DFT results

Within DFT-r2SCAN, KSc2Cl6 (P-31m) is found to have a density of states within about 0.2 eV of the Fermi level of 1.025 states/eV per atom. ordered Rb0.5Cs0.5ScS2 (P-6m2) was studied in PET-MAD-S 1.6+D3(BJ) (machine-learned potential), where its lowest optical phonon at the zone centre (negative if imaginary) equals 56.11 cm⁻¹. Within WC, tetrataenite (FeNi) (-1.2% uniaxial strain along [001]) is found to have a theoretical band gap of 0.0 eV. Within DFT-r2SCAN, iridium dinitride (P2_1/c) (-2.25% biaxial strain in the (100) plane) is found to have a volume of 9 Å³ per atom. In4Sb3Se (Pmm2) (on the lattice of Sc4Sb3Se) was studied in mBEEF, where its density of states within about 0.2 eV of the Fermi level equals 0.365 states/eV per atom. Within DSH, C2HgN2 (I-42d) (+3% shear strain between [110] and [001]) is found to have a theoretical smallest direct gap of 8.720 eV. Within DFT (LDA), Cs2SrCdSb2 (P-4m2) is found to have a mean electron mass of 0.10 electron masses. Within HISS, LuCuP2 (P4/nmm) is found to have a theoretical band gap of 0.0 eV. Bi8Te3 (R-3m) was studied in DFT-r2SCAN, where its volume equals 36 Å³ per atom. Within DFT-r2SCAN, La2Ir4GaGe3 (P-4m2) (on the lattice of La2Ir4GaSi3) is found to have a density of states within about 0.2 eV of the Fermi level of 0.563 states/eV per atom. Within MACE-MPA-0 (machine-learned potential), Nb4Cu (Fmmm) (remark: without LO-TO splitting) is found to have a top optical phonon of 209 cm⁻¹. Within DFT-HSE06, Pd2Pt3Ni2 (I4mm) is found to have a density of states within about 0.2 eV of the Fermi level of 0.575 states/eV per atom, a spin polarisation near the Fermi level of -55.20 % and a largest spin moment on one atom of 1.028 μB.